Compound & Space group & Case & Functional & Remark & Result \\
\hline
LiLa2FeO6 & R-3 & sulfur replacing oxygen, 8.33% S doping & GGA-PBEsol & not the ground state & net spin magnetic moment per cell 6 μB; maximum spin magnetic moment on a single atom 2.200 μB \\
BiSeBr & - & antimony replacing selenium in a sheet, 1-in-12 replacement & r²SCAN & - & net spin magnetic moment per cell 1 μB; maximum spin magnetic moment on a single atom 0.263 μB \\
Mg2ScTaO6 & R3 & titanium replacing scandium, 1-in-4 replacement & mBEEF & - & net spin magnetic moment per cell 1 μB; maximum spin magnetic moment on a single atom 0.855 μB \\
Bi2CN17 & P1 & distant pair & r2SCAN+D3(BJ) & - & net spin magnetic moment per cell 2 μB; maximum spin magnetic moment on a single atom 0.244 μB; pair interaction energy (negative = attractive) -0.020 eV \\
MgCr3VS8 & R3m & tin replacing chromium, 1-in-6 replacement & GGA-PBEsol & doubtful: the moment doesn't fit the electron count, so bands are partly filled on this k-mesh & net spin magnetic moment per cell 15.78 μB; maximum spin magnetic moment on a single atom 2.705 μB \\
CaH2PbO2Br2 & Cm & tellurium replacing bromine (site 2 of 2), 1-in-8 replacement & r²SCAN & - & net spin magnetic moment per cell 1 μB; maximum spin magnetic moment on a single atom 0.519 μB \\
In3GaSe3S & - & neutral S-on-In antisite (next to 1 Ga and 3 Se) in a sheet, 32-atom cell & r²SCAN & - & net spin magnetic moment per cell 1 μB; maximum spin magnetic moment on a single atom 0.497 μB \\
RbZn2BO3Br2 & R32 & selenium replacing bromine, 1-in-8 replacement & LDA & - & net spin magnetic moment per cell 1 μB; maximum spin magnetic moment on a single atom 0.916 μB \\
Ba3Sb2P & P-62m & tin replacing antimony, 8.33% Sn doping & mBEEF & - & net spin magnetic moment per cell 0.998 μB; maximum spin magnetic moment on a single atom 0.237 μB \\
CuSnBiSe3 & P2_1/m & neutral copper-on-tin antisite defect, 24-atom host supercell & r²SCAN & - & net spin magnetic moment per cell 1 μB; maximum spin magnetic moment on a single atom 0.231 μB \\
Ba2SH2 & P-3m1 & arsenic replacing sulfur, 1-in-6 replacement & r2SCAN50 & - & net spin magnetic moment per cell 1 μB; maximum spin magnetic moment on a single atom 0.363 μB \\
SiO2 & P2_1/c & boron replacing silicon (site 3 of 4), 1-in-16 replacement & GGA-PBEsol & - & net spin magnetic moment per cell 1 μB; maximum spin magnetic moment on a single atom 0.202 μB \\
Li2SrSe2 & P-3m1 & neutral strontium vacancy, 30-atom host supercell & vdW-DF2 & doubtful: the moment doesn't fit the electron count, so bands are partly filled on this k-mesh & net spin magnetic moment per cell 0.553 μB; maximum spin magnetic moment on a single atom 0.068 μB \\
BaSb & P-62m & neutral barium vacancy (site 2 of 2), 36-atom host supercell & HISS & doubtful & net spin magnetic moment per cell 2 μB \\
B20 CoSi & P213 & Au substituting for Si, 1 in 16 & r2SCAN+rVV10 & doubtful: the moment doesn't fit the electron count, so bands are partly filled on this k-mesh & net spin magnetic moment per cell 4.014 μB; maximum spin magnetic moment on a single atom 0.549 μB \\
PbCl2-type CaF2 & - & tungsten replacing calcium, 1-in-8 replacement & PBEsol+SOC & - & net spin magnetic moment per cell 3.95 μB; maximum spin magnetic moment on a single atom 2.834 μB; maximum absolute local orbital moment 0.128 μB \\